When Ta5TiC6 [Cmmm, No. 65] is calculated with MACE-MPA-0 (machine-learned potential), the cell volume per atom is 11.0 Å³ per atom. When Li2NbSbO6 [R3, No. 146] is calculated with GGA-PBE, the cell volume per atom is 11.7 Å³ per atom.